Simulation summary

We ran HSE06 on a calcium dopant on an aluminum site complexed with the hydrogen interstitial in alpha-Al₂O₃ in R-3c (charge -1, spin 1/2, about C1 symmetry, nucleus: O with 4 Al at 1.86 to 1.98 Å and 1 H at 2.06 Å, 2.06 Å from the atom with the most spin, the higher in isotropic coupling's size of 2 such) (remark: this charge is never the stable one) and found that its smallest-magnitude principal value of the ¹⁷O hyperfine tensor is -28.2 MHz, its intermediate-magnitude principal value of the ¹⁷O hyperfine tensor is -28.3 MHz, its largest-magnitude principal value of the ¹⁷O hyperfine tensor is -54.4 MHz and its core spin-polarisation contribution to A_iso(¹⁷O) is 6.38 MHz.
We ran HSE06 on a gallium dopant on a zirconium site complexed with a niobium dopant on a zirconium site in monoclinic ZrO₂ (charge -1, spin 1/2, about C1 symmetry, nucleus: O with 3 Zr at 2.15 to 2.27 Å and 1 Nb at 2.25 Å, 2.25 Å from the atom with the most spin) and found that its smallest-magnitude principal value of the ¹⁷O hyperfine tensor is 2.74 MHz, its intermediate-magnitude principal value of the ¹⁷O hyperfine tensor is -4.00 MHz, its largest-magnitude principal value of the ¹⁷O hyperfine tensor is 4.14 MHz and its core spin-polarisation contribution to A_iso(¹⁷O) is 0.62 MHz.
When a magnesium dopant on a hafnium site complexed with a nitrogen dopant on an oxygen site in polar orthorhombic HfO₂ in Pca2₁ (charge +2, spin 1/2, on the O site with 3 Hf at a mean 2.10 Å, about C1 symmetry, nucleus: O with 1 N at 1.36 Å, 2 Hf at 2.24 to 2.39 Å and 1 Mg at 2.36 Å, 1.36 Å from the atom with the most spin) is calculated with HSE06 (remark: the electron may be partly the host's own), the smallest-magnitude principal value of the ¹⁷O hyperfine tensor is 4.73 MHz, the intermediate-magnitude principal value of the ¹⁷O hyperfine tensor is 6.88 MHz, the largest-magnitude principal value of the ¹⁷O hyperfine tensor is -67.4 MHz and the core spin-polarisation contribution to A_iso(¹⁷O) is 17.8 MHz.
We ran HSE06 on a palladium dopant on a germanium site in tetragonal GeO₂ (charge -1, spin 1/2, about C2h symmetry, nucleus: O with 2 Ge at 1.84 to 1.86 Å and 1 Pd at 1.99 Å, 1.99 Å from the atom with the most spin, mean of 2 alike) and found that its smallest-magnitude principal value of the ¹⁷O hyperfine tensor is -25.2 MHz, its intermediate-magnitude principal value of the ¹⁷O hyperfine tensor is -25.3 MHz, its largest-magnitude principal value of the ¹⁷O hyperfine tensor is -41.5 MHz and its core spin-polarisation contribution to A_iso(¹⁷O) is 3.48 MHz.